A surface Si atom (bonded to 3 N, and to Cl of the adsorbate; 0.3 Å below the adsorbate-free surface's top heavy atom; one of 3 alike) beside intact adsorbed ZrCl4 on bare (0001) β-Si<sub>3</sub>N<sub>4</sub> (adsorbed at a surface density of 0.67 × 10¹⁴ per cm²) was studied in r²SCAN+rVV10 (remark: the surface is metastable, as it has a lower form), where its shortest Si–N bond equals 1.69 Å, its max. Si-N bond distance equals 1.76 Å and its Si–Cl bond length to the adsorbate equals 2.08 Å.
Within r²SCAN+rVV10, a Si atom (in C6H18N3Si; bonded to 3 N, and to 3 Co of the surface) of reacted SiH(NMe2)3 (split into C6H18N3Si (on Co) and H (on Co)) on adsorbate-free Co(0001) (adsorbed at a surface density of 1.19 × 10¹⁴ per cm²) (remark: other products may be lower) is found to have a shortest Si–N bond of 1.74 Å, a max. Si-N bond distance of 1.82 Å, a min. Si-Co bond length (to surface) of 2.31 Å, a max. Si-Co bond length (adsorbate-substrate) of 2.57 Å and a z coordinate relative to the highest non-hydrogen atom of the slab without adsorbate of 2.1 Å.